substitutional Cl on the Ni site at the coincidence-site-lattice interface between Si-terminated NiSi₂(111) and N-terminated TiN(111), solute coverage 1 atom per 0.88 nm², 7:12 coincidence cell, 10.9° rotation, TiN strained -2.8% and -2.8% by r²SCAN (remark: not checked against measurements; an idealized interface, with no sites tried inside the TiN; the fracture surfaces are metastable; the conductor would break within itself first) => free-surface segregation energy (substitutional, bulk NiSi₂ reference, solute on the NiSi₂ fracture face, negative = binding) -6.60 eV